Calculated properties

HSE06 hybrid DFT predicts that a tantalum-for-hafnium substitution (Ta$_{\mathrm{Hf}}$) in polar orthorhombic hafnium oxide (Pca2$_{1}$, no. 29) (charge -2, spin 1/2, about C1 symmetry, nucleus: Hf with 7 O at 2.05 to 2.44 Å, 3.09 Å from the atom with the most spin) (remark: hardly checked against measurements for such a metal; this charge is never the stable one; the electron may be partly the host's own; the isotropic part lacks core polarization) has a ¹⁷⁷Hf isotropic hyperfine parameter a$_{iso}$ of 18.7 MHz and a ¹⁷⁷Hf anisotropic hyperfine parameter b (A∥ = a + 2b) of 3.80 MHz.